DFT results

An O atom (of a hydroxyl; neighbours Zn at 2.09 Å (which has 4 O), Zn at 2.11 Å (4 O), In at 2.26 Å (6 O); H at 0.975 Å; 0.98 Å from the defect) at interstitial H (charge +1; as a hydroxyl; nearest metals Zn at 2.4 Å, In at 2.5 Å, Zn at 2.6 Å, Ga at 3.3 Å and Ga at 3.7 Å) in a-InGaZnO4 at a low density of 4.75 g/cm³ was studied in HSE06 on r²SCAN geometries (remark: such values missed their lab check; a learned potential made the glass), where its quadrupole coupling C_Q of ¹⁷O equals -5.21 MHz and its field-gradient asymmetry η equals 0.45.